Computed values

OH-terminated α-cristobalite SiO<sub>2</sub>(101), 4.9 single SiOH/nm², reaction O-Cu(dmap)* + N2H4 → O-Cu(NHNH2)* + Hdmap (co-reactant's ligand exchange; following O-H* + Cu(dmap)2 → O-Cu(dmap)* + Hdmap; the grafted Cu is bonded to one O and one OH of the surface; dmap = 1-dimethylamino-2-propoxo), 1.63 nm² surface cell by rev-vdW-DF2//r2SCAN+rVV10 (remark: r2SCAN+rVV10 missed its lab check on barriers; a lower path may exist; the reference surface relaxed to a lower form) => activation barrier relative to the adsorbed state 0.84 eV, saddle-point energy relative to the separated reactants -0.05 eV, reverse reaction barrier relative to the adsorbed product state 0.27 eV, overall activation energy, largest rise from any state to a later one, with desorption included 1.55 eV